First-principles data

Compound	Symmetry	Theory	Result
tetragonal SmCu2Ge2	I4/mmm	r²SCAN	plasma frequency ω_p 5.08 eV; RMS Fermi velocity 8.47 ×10⁵ m/s; ρ_0 × λ 16.6 ×10⁻¹⁶ Ω m²; minimum plasma frequency 5.06 eV; plasma frequency along the direction where it is highest 5.10 eV; electrical resistivity times electron mean free path (ρ·λ) for transport along the best axis 15.0 ×10⁻¹⁶ Ω m²
orthorhombic TaCoP2	Pnma	r²SCAN	plasma frequency ω_p 3.31 eV; RMS Fermi velocity 3.71 ×10⁵ m/s; ρ_0 × λ 17.7 ×10⁻¹⁶ Ω m²; minimum plasma frequency 2.32 eV; plasma frequency along the direction where it is highest 3.96 eV; electrical resistivity times electron mean free path (ρ·λ) for transport along the best axis 12.5 ×10⁻¹⁶ Ω m²
orthorhombic Y2Cu2Si3	Cmcm	r²SCAN	plasma frequency ω_p 2.80 eV; RMS Fermi velocity 4.88 ×10⁵ m/s; ρ_0 × λ 33.1 ×10⁻¹⁶ Ω m²; minimum plasma frequency 1.80 eV; plasma frequency along the direction where it is highest 3.24 eV; electrical resistivity times electron mean free path (ρ·λ) for transport along the best axis 25.7 ×10⁻¹⁶ Ω m²
orthorhombic YRhGa2	Cmcm	r²SCAN	plasma frequency ω_p 4.77 eV; RMS Fermi velocity 4.99 ×10⁵ m/s; ρ_0 × λ 11.8 ×10⁻¹⁶ Ω m²; minimum plasma frequency 4.45 eV; plasma frequency along the direction where it is highest 5.26 eV; electrical resistivity times electron mean free path (ρ·λ) for transport along the best axis 10.3 ×10⁻¹⁶ Ω m²
monoclinic CaCu2In2	C2/m	r²SCAN	plasma frequency ω_p 5.56 eV; RMS Fermi velocity 7.28 ×10⁵ m/s; ρ_0 × λ 12.5 ×10⁻¹⁶ Ω m²; minimum plasma frequency 5.16 eV; plasma frequency along the direction where it is highest 5.92 eV; electrical resistivity times electron mean free path (ρ·λ) for transport along the best axis 11.2 ×10⁻¹⁶ Ω m²
orthorhombic Sc2InSe4	Cmcm	r²SCAN	plasma frequency ω_p 1.56 eV; RMS Fermi velocity 2.73 ×10⁵ m/s; ρ_0 × λ 61.1 ×10⁻¹⁶ Ω m²; minimum plasma frequency 0.75 eV; plasma frequency along the direction where it is highest 2.22 eV; electrical resistivity times electron mean free path (ρ·λ) for transport along the best axis 30.7 ×10⁻¹⁶ Ω m²
monoclinic RhPtZn4	C2/m	r²SCAN	plasma frequency ω_p 6.58 eV; RMS Fermi velocity 9.02 ×10⁵ m/s; ρ_0 × λ 10.7 ×10⁻¹⁶ Ω m²; minimum plasma frequency 4.87 eV; plasma frequency along the direction where it is highest 7.58 eV; electrical resistivity times electron mean free path (ρ·λ) for transport along the best axis 8.49 ×10⁻¹⁶ Ω m²
InGe2SbTe5	P3m1	r2SCAN+rVV10	plasma frequency ω_p 1.59 eV; RMS Fermi velocity 2.87 ×10⁵ m/s; ρ_0 × λ 59.3 ×10⁻¹⁶ Ω m²; minimum plasma frequency 1.48 eV; plasma frequency along the direction where it is highest 1.63 eV; electrical resistivity times electron mean free path (ρ·λ) for transport along the best axis 57.2 ×10⁻¹⁶ Ω m²
monoclinic NiPtCu2	C2/m	r²SCAN	plasma frequency ω_p 4.99 eV; RMS Fermi velocity 5.19 ×10⁵ m/s; ρ_0 × λ 11.0 ×10⁻¹⁶ Ω m²; minimum plasma frequency 4.41 eV; plasma frequency along the direction where it is highest 5.72 eV; electrical resistivity times electron mean free path (ρ·λ) for transport along the best axis 8.77 ×10⁻¹⁶ Ω m²
tetragonal Mg2IrAu	I4/mmm	r²SCAN	plasma frequency ω_p 6.58 eV; RMS Fermi velocity 10.6 ×10⁵ m/s; ρ_0 × λ 12.5 ×10⁻¹⁶ Ω m²; minimum plasma frequency 6.18 eV; plasma frequency along the direction where it is highest 7.29 eV; electrical resistivity times electron mean free path (ρ·λ) for transport along the best axis 9.51 ×10⁻¹⁶ Ω m²
monoclinic Sr2CaLaS4	P2/m	r2SCAN+rVV10	plasma frequency ω_p 3.28 eV; RMS Fermi velocity 6.52 ×10⁵ m/s; ρ_0 × λ 29.9 ×10⁻¹⁶ Ω m²; minimum plasma frequency 3.04 eV; plasma frequency along the direction where it is highest 3.44 eV; electrical resistivity times electron mean free path (ρ·λ) for transport along the best axis 27.7 ×10⁻¹⁶ Ω m²
monoclinic Y4SbPS2	P2/m	r²SCAN	plasma frequency ω_p 3.99 eV; RMS Fermi velocity 6.54 ×10⁵ m/s; ρ_0 × λ 21.1 ×10⁻¹⁶ Ω m²; minimum plasma frequency 3.63 eV; plasma frequency along the direction where it is highest 4.34 eV; electrical resistivity times electron mean free path (ρ·λ) for transport along the best axis 18.4 ×10⁻¹⁶ Ω m²
monoclinic La6ScZn2	C2/m	r²SCAN	plasma frequency ω_p 2.54 eV; RMS Fermi velocity 2.61 ×10⁵ m/s; ρ_0 × λ 21.4 ×10⁻¹⁶ Ω m²; minimum plasma frequency 2.27 eV; plasma frequency along the direction where it is highest 2.73 eV; electrical resistivity times electron mean free path (ρ·λ) for transport along the best axis 19.5 ×10⁻¹⁶ Ω m²
tetragonal La2MgSnC	P4/mmm	r²SCAN	plasma frequency ω_p 1.68 eV; RMS Fermi velocity 4.17 ×10⁵ m/s; ρ_0 × λ 77.7 ×10⁻¹⁶ Ω m²; minimum plasma frequency 1.64 eV; plasma frequency along the direction where it is highest 1.76 eV; electrical resistivity times electron mean free path (ρ·λ) for transport along the best axis 75.2 ×10⁻¹⁶ Ω m²
NiPd2Cu	P4/mmm	r²SCAN	plasma frequency ω_p 6.01 eV; RMS Fermi velocity 4.69 ×10⁵ m/s; ρ_0 × λ 8.90 ×10⁻¹⁶ Ω m²; minimum plasma frequency 5.89 eV; plasma frequency along the direction where it is highest 6.06 eV; electrical resistivity times electron mean free path (ρ·λ) for transport along the best axis 8.26 ×10⁻¹⁶ Ω m²
Mg2Ni2PtZn5	P4/mbm	r²SCAN	plasma frequency ω_p 4.65 eV; RMS Fermi velocity 6.36 ×10⁵ m/s; ρ_0 × λ 15.6 ×10⁻¹⁶ Ω m²; minimum plasma frequency 4.10 eV; plasma frequency along the direction where it is highest 5.59 eV; electrical resistivity times electron mean free path (ρ·λ) for transport along the best axis 12.2 ×10⁻¹⁶ Ω m²
tetragonal Ca6AgGa2	P4_2/mnm	r²SCAN	plasma frequency ω_p 1.78 eV; RMS Fermi velocity 3.37 ×10⁵ m/s; ρ_0 × λ 54.7 ×10⁻¹⁶ Ω m²; minimum plasma frequency 1.33 eV; plasma frequency along the direction where it is highest 1.96 eV; electrical resistivity times electron mean free path (ρ·λ) for transport along the best axis 47.2 ×10⁻¹⁶ Ω m²
monoclinic Cs2TlTeSe	P2_1/m	r2SCAN+rVV10	plasma frequency ω_p 2.41 eV; RMS Fermi velocity 8.29 ×10⁵ m/s; ρ_0 × λ 70.3 ×10⁻¹⁶ Ω m²; minimum plasma frequency 0.12 eV; plasma frequency along the direction where it is highest 4.16 eV; electrical resistivity times electron mean free path (ρ·λ) for transport along the best axis 23.5 ×10⁻¹⁶ Ω m²
La4AgGa	P4/mcc	r²SCAN	plasma frequency ω_p 2.89 eV; RMS Fermi velocity 2.96 ×10⁵ m/s; ρ_0 × λ 19.2 ×10⁻¹⁶ Ω m²; minimum plasma frequency 2.22 eV; plasma frequency along the direction where it is highest 3.90 eV; electrical resistivity times electron mean free path (ρ·λ) for transport along the best axis 11.0 ×10⁻¹⁶ Ω m²
hexagonal CuSb	P6_3/mmc	r²SCAN	plasma frequency ω_p 7.66 eV; RMS Fermi velocity 9.90 ×10⁵ m/s; ρ_0 × λ 8.74 ×10⁻¹⁶ Ω m²; minimum plasma frequency 7.51 eV; plasma frequency along the direction where it is highest 7.94 eV; electrical resistivity times electron mean free path (ρ·λ) for transport along the best axis 7.91 ×10⁻¹⁶ Ω m²
monoclinic Y2Rh3Ir3B4	P2/m	r²SCAN	plasma frequency ω_p 4.40 eV; RMS Fermi velocity 5.55 ×10⁵ m/s; ρ_0 × λ 15.0 ×10⁻¹⁶ Ω m²; minimum plasma frequency 2.80 eV; plasma frequency along the direction where it is highest 6.47 eV; electrical resistivity times electron mean free path (ρ·λ) for transport along the best axis 7.32 ×10⁻¹⁶ Ω m²
monoclinic Ca2Ir2P	C2/c	r²SCAN	plasma frequency ω_p 2.33 eV; RMS Fermi velocity 3.97 ×10⁵ m/s; ρ_0 × λ 40.9 ×10⁻¹⁶ Ω m²; minimum plasma frequency 1.28 eV; plasma frequency along the direction where it is highest 3.47 eV; electrical resistivity times electron mean free path (ρ·λ) for transport along the best axis 20.4 ×10⁻¹⁶ Ω m²
tetragonal MnPd15Au4	P4/mmm	r²SCAN	plasma frequency ω_p 5.19 eV; RMS Fermi velocity 4.13 ×10⁵ m/s; ρ_0 × λ 9.75 ×10⁻¹⁶ Ω m²; minimum plasma frequency 4.92 eV; plasma frequency along the direction where it is highest 5.31 eV; electrical resistivity times electron mean free path (ρ·λ) for transport along the best axis 9.32 ×10⁻¹⁶ Ω m²
NiIr2Se4	Fd-3m	r²SCAN	plasma frequency ω_p 2.37 eV; RMS Fermi velocity 2.73 ×10⁵ m/s; ρ_0 × λ 26.3 ×10⁻¹⁶ Ω m²